First-principles data

BaSbSi (space group P-6m2), in the BaGeSi lattice by PBEsol => bulk resistivity × MFP, c direction 26.83 10⁻¹⁶ Ω m²
ordered Ta₀.₅Nb₀.₅Au (space group P4/mmm) by PBEsol => bulk resistivity × MFP, c direction 13.08 10⁻¹⁶ Ω m², isotropic Poisson ratio (VRH) 0.339, aggregate compressional wave velocity VP 4.358 km/s, transverse sound velocity vt of the polycrystalline aggregate 2.152 km/s, θD^el 279.9 K
Sr₂RhZn (space group R3m) by r²SCAN => bulk resistivity × MFP, c direction 19.77 10⁻¹⁶ Ω m²
YTiNb₂Ge₂ (space group P4mm) by PBEsol => bulk resistivity × MFP, c direction 19.79 10⁻¹⁶ Ω m²
Cu5In (space group P-62m) by PBEsol => bulk resistivity × MFP, c direction 7.217 10⁻¹⁶ Ω m²
HfAgGa₂ (space group P4/mmm) by PBEsol => bulk resistivity × MFP, c direction 10.25 10⁻¹⁶ Ω m²
CaPd2GeSi (space group I4mm) by r²SCAN => bulk resistivity × MFP, c direction 11.70 10⁻¹⁶ Ω m²
BaCuZn3 (space group I4mm), on the lattice of BaPtZn3 by r²SCAN => bulk resistivity × MFP, c direction 20.20 10⁻¹⁶ Ω m²
ordered Cd₁.₅Zn₀.₅Au (space group P4/mmm) by r²SCAN => bulk resistivity × MFP, c direction 12.32 10⁻¹⁶ Ω m²
Y2AuIn (space group P4/mmm) by r²SCAN => bulk resistivity × MFP, c direction 13.29 10⁻¹⁶ Ω m²
Ca2Pd3Cu (space group R-3m), on the lattice of Ca2Pd3Ag by r²SCAN => bulk resistivity × MFP, c direction 14.48 10⁻¹⁶ Ω m²
Rh5Cu (space group P4/mmm) by r²SCAN => bulk resistivity × MFP, c direction 6.052 10⁻¹⁶ Ω m²